Computed values

compound & symmetry & functional & result \\
\hline
NdZn & Pm-3m & DFT (r2SCAN) & shear modulus 29.4 GPa; Young's modulus 75.1 GPa; Poisson ratio 0.28; density 7.05 g/cm³; hydrostatic bulk modulus 56.6 GPa; universal anisotropy index 0.58 \\
C6H9ClN2 & No. 2 & r2SCAN+rVV10 & electron mass (at 20° from b) 0.88 m_e; electron mass (at 23° from [1−11]) 3.6 m_e; electron mass (at 20° from the normal to the bc plane) 16 m_e \\